Crystal & Space group & System & Functional & Remark & Result \\
\hline
zb-GaN supercell with Be substituted at 12.5% of the cation positions and 4.17% of the N positions emptied to compensate & - & σ = 0, single SQS configuration, Ga$_{42}$Be$_{6}$N$_{46}$ & HSE06 on r2SCAN+rVV10 geometries & this method missed its lab check & computed band gap (counting any defect levels) 2.26 eV \\
3R-stacked bilayer MoSe$_{2}$ (AbA BcB) & - & ε$_{xx}$ = ε$_{yy}$ = -1%, atomic planes listed from the bottom, A/B/C for anions and a/b/c for cations & r2SCAN+rVV10 & not checked against measurements & computed band gap 1.44 eV \\
cation-deficient wurtzite AlN with 2.08% of cation sites vacant to compensate O on 6.25% of anion sites & - & mechanically free, Al$_{47}$N$_{45}$O$_{3}$ cell, lowest of the unconstrained pathways found for reversing the polarization of 48 formula units & HSE06 on r2SCAN+rVV10 geometries & - & computed band gap (at the transition state) 4.83 eV \\
two-layer H-MoTe$_{2}$ slab with parallel orientation and AbA-BcB stacking order & - & ε$_{xx}$ = ε$_{yy}$ = -2%, atomic planes listed from the bottom, A/B/C for anions and a/b/c for cations & r2SCAN+rVV10 & not checked against measurements & computed band gap 1.10 eV \\
P21/c ZrO$_{2}$ with 6.25% of the cations replaced by Si & - & coherent with the (001) plane of the polar phase at -3% biaxial strain, in its own most stable orientation, one SQS supercell (Zr$_{30}$Si$_{2}$O$_{64}$) & HSE06 on r2SCAN+rVV10 geometries & not checked against measurements & computed band gap (counting any defect levels) 5.26 eV \\
180° polarization domain wall on the (100) plane of orthorhombic ZrO$_{2}$ (space group No. 29, Pca2_1) & - & with the tetragonal pattern reversed and the polar layers in register, strained across the polar axis by -1.5% along a and 0% along b & r2SCAN+rVV10 & not checked against measurements & computed band gap (of a single domain, on the supercell's k-mesh) 4.42 eV; computed band gap (with the walls, on the supercell's k-mesh) 4.18 eV; valence band edge relative to the single-domain value 0.14 eV; CBM shift with respect to the single domain -0.10 eV \\
sphalerite-structure GaN:Y (25 at.% of cations) & - & σ = 0, single SQS configuration, Ga$_{36}$Y$_{12}$N$_{48}$ & LDA & the same calculation in HSE06 missed its lab check & computed band gap (counting any defect levels) 1.87 eV \\
1L-NbOI$_{2}$ (NbOI$_{2}$-type) & - & at +2% strain along the metal-oxygen chain axis with the other axis held, relaxed from a polar start & HSE06 on r2SCAN+rVV10 geometries & not checked against measurements & computed band gap 1.95 eV \\
wurtzite-type AlN with magnesium substituted on 16.7% and silicon on 16.7% of the cation sites & - & zero external stress, single Al$_{32}$Mg$_{8}$Si$_{8}$N$_{48}$ SQS cell, lowest-lying free (unconstrained) switching path found, 48-f.u. cell & HSE06 on r2SCAN+rVV10 geometries & - & computed band gap (at the transition state) 4.33 eV \\
Ca$_{4}$Hf$_{3}$O$_{10}$ & P2$_{1}$/c & - & r2SCAN+rVV10 & this method missed its lab check; the Ruddlesden-Popper cell can't hold tilts that may lower it & computed band gap 5.13 eV \\
Al-doped rutile TiO$_{2}$ with 2 Al replacing Ti and 1 O vacancy per 8 formula units & - & lowest-energy config. found, stress = 0, SG Cm & HSE06 on r2SCAN+rVV10 geometries & not checked against measurements; a lower form of the rutile cell exists & computed band gap 3.80 eV \\
wurtzite AlN with Mg on 25% of the cation sites and Mo on 8.33% of the cation sites & - & stress-free, one quasi-random Al32Mg12Mo4N48 cell & HSE06 on r2SCAN+rVV10 geometries & this method missed its lab check & computed band gap (counting any defect levels) 0.93 eV \\
Al/Ta co-substituted anatase TiO$_{2}$ with 1 Al and 1 Ta on the Ti sublattice per 8 f.u. & - & lowest-energy config. found, stress = 0, SG P$\bar{4}$2m & PBEsol & not checked against measurements & computed band gap 2.14 eV \\
Y-doped rutile TiO$_{2}$ with 2 Y replacing Ti and 1 O vacancy per 16 formula units & - & lowest-energy config. found, stress σ = 0, s.g. P1 & HSE06 on r2SCAN+rVV10 geometries & not checked against measurements; the rutile cell is partly reconstructed; the rutile cell can't hold a distortion that may lower it & computed band gap 3.72 eV \\
Ce-doped tetragonal Hf$_{0.5}$Zr$_{0.5}$O$_{2}$ (P42/nmc) with 6.25% of the cation sites substituted & - & σ = 0, single SQS configuration, Hf$_{15}$Zr$_{15}$Ce$_{2}$O$_{64}$ & HSE06 on r2SCAN+rVV10 geometries & not checked against measurements & computed band gap (counting any defect levels) 4.28 eV \\
polar orthorhombic (Pca21) HfO$_{2}$ with Si on 6.25% of the cation sites & - & σ = 0, single SQS configuration, Hf$_{30}$Si$_{2}$O$_{64}$ & LDA & not checked against measurements & computed band gap (counting any defect levels) 4.29 eV \\
anatase TiO2 with 5 Zr for Ti in 8 formula units & - & one quasi-random cell, stress-free, space group P2 & DD-PBE0 on r2SCAN+rVV10 geometries & not checked against measurements & computed band gap 4.63 eV \\
wurtzite AlN with 8.33% Lu on the cation sublattice & - & σ = 0, single SQS configuration, Al$_{44}$Lu$_{4}$N$_{48}$ & HSE06 on r2SCAN+rVV10 geometries & this method missed its lab check & computed band gap (counting any defect levels) 5.18 eV \\
wurtzite GaN & - & (0001) film at +3% biaxial strain & G0W0@r2SCAN on r2SCAN+rVV10 geometries & the same calculation in HSE06 missed its lab check & computed band gap 3.12 eV \\
monoclinic (P21/c) HfO$_{2}$ with Sc on 6.25% of cation sites and F on 3.12% of anion sites & - & σ = 0, single SQS configuration, Hf$_{30}$Sc$_{2}$O$_{62}$F$_{2}$ & HSE06 & not checked against measurements & computed band gap (counting any defect levels) 5.78 eV \\
HfO$_{2}$, polar orthorhombic phase (Pca21) & - & biaxial strain +2% in the (011) film plane, domain-wall-free switching along the path that swaps polar and spacer layers & HSE06 on r2SCAN+rVV10 geometries & - & computed band gap (at the transition state) 6.61 eV \\
vacancy-compensated Mg-doped Pca2₁ ZrO$_{2}$, Mg on 3.12% of cation sites and vacancies on 1.56% of O sites & - & (001) film, biaxial strain ε = -1%, one Zr$_{31}$MgO$_{63}$ quasirandom cell, lowest-lying unconstrained +P to −P path found, 32 f.u. & HSE06 on r2SCAN+rVV10 geometries & - & computed band gap (at the transition state) 5.18 eV \\
vacancy-compensated Y-doped Pca2₁ ZrO$_{2}$, Y on 6.25% of cation sites and vacancies on 1.56% of O sites & - & coherent with the (001) plane of the polar phase at +2% biaxial strain, in its own most stable orientation, one SQS supercell (Zr$_{30}$Y$_{2}$O$_{63}$) & HSE06 on r2SCAN+rVV10 geometries & not checked against measurements & computed band gap (counting any defect levels) 4.88 eV \\
Al/V co-substituted anatase TiO$_{2}$ with 1 Al and 1 V on the Ti sublattice per 8 f.u. & - & lowest-energy config. found, stress σ = 0, s.g. P2 & HSE06 on r2SCAN+rVV10 geometries & not checked against measurements & computed band gap 3.10 eV \\
wurtzite-type AlN with calcium substituted on 12.5% and silicon on 12.5% of the cation sites & - & σ = 0, single SQS configuration, Al$_{36}$Ca$_{6}$Si$_{6}$N$_{48}$ & HSE06 & this method missed its lab check & computed band gap (counting any defect levels) 3.77 eV \\
Gd,Nb co-doped antipolar orthorhombic Pbca ZrO$_{2}$ with 12.5% Gd and 12.5% Nb on the cation sites & - & σ = 0, single SQS configuration, Zr$_{24}$Gd$_{4}$Nb$_{4}$O$_{64}$ & LDA & not checked against measurements; 4f levels left out & computed band gap (counting any defect levels) 2.93 eV \\
polar orthorhombic (space group No. 29, Pca2_1) ZrO$_{2}$ containing Mo on 12.5% of cation sites and compensating cation-site vacancies on 6.25% of cation sites & - & zero external stress, single Zr$_{26}$Mo$_{4}$O$_{64}$ SQS cell, lowest-lying free (unconstrained) switching path found, 32-f.u. cell & HSE06 on r2SCAN+rVV10 geometries & - & computed band gap (at the transition state) 3.62 eV \\
P21/c HfO$_{2}$ with 18.8% of the cations replaced by Si & - & σ = 0, single SQS configuration, Hf$_{26}$Si$_{6}$O$_{64}$ & HSE06 & not checked against measurements; the monoclinic phase is strongly distorted & computed band gap (counting any defect levels) 5.42 eV \\
Pbca-phase ZrO$_{2}$:Al (Al on 6.25% of cation sites) with compensating vacancies on 1.56% and further uncompensated vacancies on 3.12% of O sites & - & σ = 0, single SQS configuration, Zr$_{30}$Al$_{2}$O$_{61}$ & HSE06 on r2SCAN+rVV10 geometries & not checked against measurements & computed band gap (counting any defect levels) 2.05 eV \\
P21/c ZrO$_{2}$ with 18.8% of the cations replaced by Sn & - & σ = 0, single SQS configuration, Zr$_{26}$Sn$_{6}$O$_{64}$ & LDA & not checked against measurements & computed band gap (counting any defect levels) 3.25 eV \\
layered hexagonal GaN doped with 16.7 cat% Lu, held flat & - & σ = 0, single SQS configuration, Ga$_{40}$Lu$_{8}$N$_{48}$ & r2SCAN+rVV10 & the same calculation in HSE06 missed its lab check & computed band gap (counting any defect levels) 1.60 eV \\
scandium-doped Hf$_{0.5}$Zr$_{0.5}$O$_{2}$, monoclinic P21/c polymorph, 6.25% cation-site substitution, 1.56% of O sites vacant as compensation & - & coherent with the (111) plane of the polar phase at 0% biaxial strain, in its own most stable orientation, one SQS supercell (Hf$_{15}$Zr$_{15}$Sc$_{2}$O$_{63}$) & LDA & not checked against measurements; the monoclinic phase is strongly distorted & computed band gap (counting any defect levels) 3.75 eV \\